GeO<sub>2</sub> glass, reaction Ge-O + H2O → Ge-OH + H-O of one molecule with one Ge-O bond, at one 1.77 Å bond picked for a low transition state and for a low product, with the attacked Ge bonded to 4 O, and the leaving O to 2 Ge at an angle of 114° to the bond, before the molecule comes; r²SCAN+rVV10 (remark: a learned potential made the glass); q<sub>Bader</sub>(attacked Ge) 2.50 e; Bader charge of the leaving oxygen -1.21 e
GeS<sub>2</sub> glass, reaction Ge-S + HF → Ge-F + H-S of one molecule with one Ge-S bond, at one typical 2.23 Å bond of the attacked GeS4 unit, leaving S shared by 2 Ge with a bond angle of 109°, transition-state values; r²SCAN+rVV10 (remark: a learned potential made the glass); q<sub>Bader</sub>(attacked Ge) 1.52 e; Bader charge of the leaving sulfur -0.72 e; q<sub>Bader</sub>(F of the molecule) -0.72 e; Bader effective charge of the H atom that undergoes transfer 0.55 e